r²SCAN run on GdGeSbO6 in P312 finished: magnitude of ms(Gd) with SOC = 6.85 μB, total spin moment M_spin with spin–orbit coupling (SOC) = 6.97 μB per formula unit
r2SCAN+rVV10 run on RbCeHgTe3 in Cmcm finished: magnitude of ms(Ce) with SOC = 1.05 μB